## aqueous conversion of [Zr(C2H5NO2)(OH)2(H2O)4]²⁺ (distorted dodecahedral, singlet, ligand bound by 2 carboxyl O, protonated at amine N) to [Zr(C2H5NO2)(OH)2(H2O)3]²⁺ (octahedral, singlet, ligand bound by 1 carboxyl O, protonated at amine N), balanced by liquid water; ligand, in any protonation state: glycinate
ωB97M-V/SMD//B3LYP-D4 with no outer waters results
remark: not checked against measurements
change in standard Gibbs free energy at 25 °C: 5.6 kJ/mol

## aqueous conversion of [MnF(OH)(H2O)4] (octahedral, sextet) to [MnF(OH)(H2O)2] (tetrahedral, sextet), balanced by liquid water
r2SCAN-D4/SMD//B3LYP-D4 with no outer waters results
remark: not checked against measurements
change in standard Gibbs free energy at 25 °C: 0.1 kJ/mol

## aqueous conversion of [Al(C2H6O2)(H2O)5]³⁺ (octahedral, singlet, ligand bound by 1 alcohol OH, protonated at alcohol O and coordinated alcohol O) to [Al(C2H6O2)(H2O)4]³⁺ (octahedral, singlet, ligand bound by 2 alcohol OH, protonated at coordinated alcohol O ×2), balanced by liquid water; ligand, in any protonation state: ethylene glycol
ωB97M-V/SMD//B3LYP-D4 with 12 explicit outer waters and a learned potential's vibrations results
remark: not checked against measurements; unsure by about 10 kJ/mol
change in standard Gibbs free energy at 25 °C: 2.0 kJ/mol

## aqueous conversion of [In(H3SiO4)(OH)(H2O)4]⁺ (octahedral, singlet, ligand bound by 1 O, protonated at O ×3) to [In(H3SiO4)(OH)(H2O)3]⁺ (square pyramidal, singlet, ligand bound by 1 O, protonated at O ×3), balanced by liquid water; ligand, in any protonation state: silicate
PBE0-D3(BJ)/SMD//B3LYP-D4 with no outer waters results
remark: not checked against measurements
change in standard Gibbs free energy at 25 °C: 14.9 kJ/mol

## the aqueous conversion of [As(C3H2O4)(OH)4]⁻ (trigonal bipyramidal, singlet, ligand bound by 1 carboxyl O) to [AsO2(C3H3O4)(OH)]⁻ (tetrahedral, singlet, ligand bound by 1 carboxyl O, protonated at carboxyl O), balanced by liquid water; ligand, in any protonation state: malonate
ωB97M-V/SMD//B3LYP-D4 with no outer waters results
remark: not checked against measurements
change in standard Gibbs free energy at 25 °C: 7.6 kJ/mol

## the aqueous conversion of [Ti(C5H8NO2)(OH)3(H2O)] (distorted octahedral, singlet, ligand bound by 1 amine N and 1 carboxyl O) to [Ti(C5H9NO2)(OH)4] (trigonal bipyramidal, singlet, ligand bound by 1 carboxyl O, protonated at amine N), balanced by liquid water; ligand, in any protonation state: L-prolinate
PBE0-D3(BJ)/SMD//B3LYP-D4 with no outer waters results
remark: not checked against measurements
change in standard Gibbs free energy at 25 °C: 16.6 kJ/mol

## aqueous conversion of [Hg(NH3)2(H2O)3]²⁺ (trigonal bipyramidal, singlet) to [Hg(NH3)2(H2O)]²⁺ (T-shaped, singlet), balanced by liquid water
PBE0-D3(BJ)/SMD//B3LYP-D4 with no outer waters results
remark: not checked against measurements
change in standard Gibbs free energy at 25 °C: -9.5 kJ/mol

## aqueous conversion of [Co(CO3)(H2O)4] (octahedral, quartet, ligand bound by 2 O) to [Co(CO3)(H2O)5] (octahedral, quartet, ligand bound by 1 O), balanced by liquid water; ligand, in any protonation state: carbonate
ωB97M-V/SMD//B3LYP-D4 with 12 explicit outer waters and a learned potential's vibrations results
remark: not checked against measurements; unsure by about 10 kJ/mol
change in standard Gibbs free energy at 25 °C: 15.0 kJ/mol